First-principles data

zinc-blende Si₀.₅Ge₀.₅ (space group F4̄3m, No. 216)
functional: r2SCAN meta-GGA
energy difference ΔE with respect to the Pmma phase: 7.01 meV per atom

moissanite-6H (SiC), initially P63mc
functional: DFT-LDA
remark: doubtful: it includes the strain energy of another functional's geometry
energy difference ΔE with respect to the Pmma phase: -755.9 meV per atom

LaHfNO₂ (space group I2₁2₁2₁, No. 24)
functional: PW91
remark: doubtful: it includes the strain energy of another functional's geometry
energy difference ΔE with respect to the Pmma phase: -111.5 meV per atom